DFT results

We ran DD-RSH-CAM on a H_{As} center in ordered Ga0.875Al0.125As [F-43m, no. 216] (ordered-alloy host, Wyckoff position 16e, coordinated by 4 Ga atoms (mean bond length 2.46 Å)) and found that its nearest-neighbour distance d_NN of H (neighbour: Ga), charge +2 is 1.64 angstrom, its off-centre displacement of the H atom at charge +2 is 0.68 angstrom, its nearest-neighbour distance d_NN of H (neighbour: Ga), charge 0 is 1.58 angstrom, its off-centre displacement of the H atom at charge 0 is 0.95 angstrom, its nearest-neighbour distance d_NN of H (neighbour: Ga), charge -2 is 1.60 angstrom and its off-centre displacement of the H atom at charge -2 is 1.12 angstrom.